First-principles data

When a surface Hf atom (bonded to 6 O, and to Cl of the adsorbate; 1.4 Å below the adsorbate-free surface's top heavy atom) beside intact adsorbed Cl2 on clean m-HfO2(-111) (adsorbed at an areal density of 0.76/nm²) is calculated with PBEsol ΔSCF on r²SCAN+rVV10 geometries (remark: its lab check passed, but had no case like this; at best metastable, as a reacted form is lower; less sure for a transition metal in a compound), the Hf 4f7/2 BE shift from the substrate signal is 0.04 eV.